DFT results

| Formula | Case | Theory | Remark | ¹⁷O QCC (C_Q) [MHz] |
|---|---|---|---|---|
| InGaZnO4 in the amorphous state | O atom (bonded to 3 In; 2.94 Å from the defect) at an O vacancy (charge +2; the missing O was bonded to 2 In, 1 Ga and 1 Zn; nearest metals In at 2.3 Å, In at 2.3 Å, Zn at 2.5 Å, Ga at 2.9 Å and Ga at 3.2 Å) | HSE06 on r2SCAN geometries | such values missed their lab check; a learned potential made the glass | 5.59 |